Simulation summary

| Compound | Space group | Case | Method | Remark | Result |
|---|---|---|---|---|---|
| BaSnGe3O9 | P-6c2 | - | DFT-r2SCAN | signs depend on the cell's orientation | electrons' part of the Pockels coefficient (r22) -0.12 pm/V |
| Sr3CoN3 | P63/m | at 600 K | DFT-r2SCAN | - | frequency below which heat is carried in 100 nm grains (50%) 63 cm-1; frequency below which heat is carried in 100 nm grains (90%) 141 cm-1 |
| TlAgThSe3 | Cmcm | at 300 K | r²SCAN+rVV10 | - | lattice thermal conductivity within one 100 nm grain (a) 0.73 W/(m K); lattice thermal conductivity within one 100 nm grain (b) 0.22 W/(m K); lattice thermal conductivity within one 100 nm grain (c) 0.60 W/(m K) |
| BiAu3O6 | C2/m | at 600 K | DFT-r2SCAN | - | lattice thermal conductivity (a) 1.8 W/(m K); lattice thermal conductivity (b) 2.6 W/(m K); lattice thermal conductivity (c) 1.2 W/(m K) |
| CuAu-type InGaP2 | - | hole carriers | HSE06 with spin–orbit coupling | - | highest power factor over relaxation time (300 K) 11 ×10¹⁰ W/(m K² s); highest power factor over relaxation time (600 K) 36 ×10¹⁰ W/(m K² s); highest power factor over relaxation time (900 K) 69 ×10¹⁰ W/(m K² s) |
| 4H-ZnS | P63mc | - | DFT-r2SCAN | - | largest longitudinal e 0.16 C/m²; largest longitudinal d 1.7 pC/N; largest shear d 3.0 pC/N; size of hydrostatic d 0.3 pC/N; largest longitudinal g 22.1 mV m/N; largest thickness coupling k2 0.2 % |
| Ti3O3N2 | Cm | - | DFT-r2SCAN | - | static dielectric constant 39.3 |
| α-AgSbS2 | C2/c | at 300 K | DFT-r2SCAN | - | cubic forces at classical thermal displacements percent of harmonic 22; four phonon percent of heat carrying phonons scattering 19; tunnelling percent of conductivity 21 |